DFT results

formula, symmetry, case, method, remark, result
Au₇Pt, Fm-3m, -, r²SCAN+SOC, -, average DOS within approximately ±0.4 eV of the Fermi level 0.287 states/eV per atom
AlAgRuMo₅, Pmm2, -, vdW-DF3-opt2, "doubtful: the average over energy may be far from the value at the Fermi level itself, and can even change the other way", average DOS within approximately ±0.4 eV of the Fermi level 0.635 states/eV per atom
SnAu₂Ba₂As, P-6m2, "neutral vacant barium site (Va_Ba), supercell size: 24 atoms", MS0, -, average DOS within approximately ±0.4 eV of the Fermi level 0.490 states/eV per atom
Ag₃CrS₄, I-42m, -, r2SCAN, -, average DOS within approximately ±0.4 eV of the Fermi level 0.395 states/eV per atom; spin polarization near the Fermi level 62.09 %; maximum atom-resolved spin moment 1.589 μB
YLaSbTe, R3m, -, HISS, -, average DOS within approximately ±0.4 eV of the Fermi level 0.357 states/eV per atom
In₃Ag₈, C2/m, -, LDA, -, average DOS within approximately ±0.4 eV of the Fermi level 0.278 states/eV per atom
Nb3WC4, R-3m, -, r²SCAN+SOC, -, average DOS within approximately ±0.4 eV of the Fermi level 0.365 states/eV per atom
hexagonal FeBaO₃, -, "arsenic incorporated on the iron sublattice (As_Fe) (site 2 of 2), 1/6 substitution", BEEF-vdW, -, average DOS within approximately ±0.4 eV of the Fermi level 0.222 states/eV per atom; spin polarization near the Fermi level -90.74 %; total spin magnetic moment of the cell 17 μB; maximum atom-resolved spin moment 3.712 μB
GaAu₂MgBa, I-4m2, "neutral vacant gold site (Va_Au), supercell size: 25 atoms", HSE03, -, average DOS within approximately ±0.4 eV of the Fermi level 0.478 states/eV per atom
WNbHf₂C₄, P-1, "molybdenum incorporated on the niobium sublattice (Mo_Nb), 1/4 substitution", r2SCAN, -, average DOS within approximately ±0.4 eV of the Fermi level 0.283 states/eV per atom
Cu₃Pt, Pm-3m, "aluminum incorporated on the copper sublattice (Al_Cu), 1/24 substitution", r2SCAN, -, average DOS within approximately ±0.4 eV of the Fermi level 0.331 states/eV per atom
GaRh₃Y₂Ge₄, P-4m2, "neutral antisite gallium on the rhodium sublattice (Ga_Rh) (4-fold site), supercell size: 30 atoms", HISS, -, average DOS within approximately ±0.4 eV of the Fermi level 0.301 states/eV per atom
alpha-SnO, P4/nmm, "Mo substituting for Sn, 1 in 16", LDA, -, average DOS within approximately ±0.4 eV of the Fermi level 0.151 states/eV per atom; spin polarization near the Fermi level 32.59 %; total spin magnetic moment of the cell 3.255 μB
pyrite IrO₂, -, "selenium incorporated on the iridium sublattice (Se_Ir), with 6.25% selenium", vdW-DF3-opt1, -, average DOS within approximately ±0.4 eV of the Fermi level 0.575 states/eV per atom
B2 TiRu, Pm-3m, -, LDA, -, average DOS within approximately ±0.4 eV of the Fermi level 0.316 states/eV per atom
ordered NbW₁.₅Mo₀.₅C₃, Pmm2, "phosphorus incorporated on the carbon sublattice (P_C) (site 4 of 6), with 8.33% phosphorus", HSE06, -, average DOS within approximately ±0.4 eV of the Fermi level 0.323 states/eV per atom
Zr₂Y₂N₃, P-1, -, HISS, -, average DOS within approximately ±0.4 eV of the Fermi level 0.294 states/eV per atom
Hf8Ga2C3N3, P-3m1, -, vdW-DF3-opt2, -, average DOS within approximately ±0.4 eV of the Fermi level 0.242 states/eV per atom
Hg₂PoTe, P4/mmm, -, PBEsol+SOC, -, average DOS within approximately ±0.4 eV of the Fermi level 0.520 states/eV per atom
GaPt₇Ca₂P₃, I-4m2, "neutral oxygen in an interstitial position (Oᵢ), supercell size: 26 atoms", r²SCAN+D3(BJ)-ATM, -, average DOS within approximately ±0.4 eV of the Fermi level 0.318 states/eV per atom
Mo₄W₂C₅Si, P3m1, "vanadium incorporated on the tungsten sublattice (6-fold site), with 16.7% vanadium", PBEsol, -, average DOS within approximately ±0.4 eV of the Fermi level 0.373 states/eV per atom
Ba2Au, I4/mmm, "Ca substituting for Ba, 1 in 18", r2SCAN, -, average DOS within approximately ±0.4 eV of the Fermi level 0.874 states/eV per atom
In₂La₆NO, Fm-3m, "neutral carbon in an interstitial position (Cᵢ), supercell size: 40 atoms", r2SCAN, -, average DOS within approximately ±0.4 eV of the Fermi level 0.515 states/eV per atom
L12 Cu₃Au, -, "tungsten incorporated on the gold sublattice (W_Au), 1/8 substitution", LDA, -, average DOS within approximately ±0.4 eV of the Fermi level 0.381 states/eV per atom